Calculated properties

When Mn9 O16 Zn3 in P-4m2, tetragonal is calculated with r2SCAN+U, the elastic shear modulus is 60 GPa and the modulus of elasticity is 158 GPa.

When the (001) surface of Ti4Nb3Al9 in P4/mmm is calculated with DFT-r2SCAN, the γ_surf is 2.1 J m-2.

When Ca16 Fe1 O32 Si7 in P1, triclinic is calculated with DFT-r2SCAN, the elastic shear modulus is 55 GPa and the modulus of elasticity is 141 GPa.

When Al5 Ti1 in Cmmm, orthorhombic is calculated with DFT-r2SCAN, the ρ is 3.21 g/cc, the energy relative to competing phases is 79 meV atom⁻¹, the cohesive energy is 3.99 eV/atom and the DOS(EF) is 0.66 per eV per atom.